DFT results

formula	symmetry	functional	result
Ga₂Si₂O₇	P2₁/c	hybrid DFT (HSE06)	computed Eg^dir 5.86 eV; computed band gap in the presence of spin-orbit coupling 5.83 eV
CsAlO2	Fd-3m	r²SCAN0	computed Eg^dir 7.58 eV; volumetric mass density 4.84 g/cm^3; energy relative to competing phases -166 meV per atom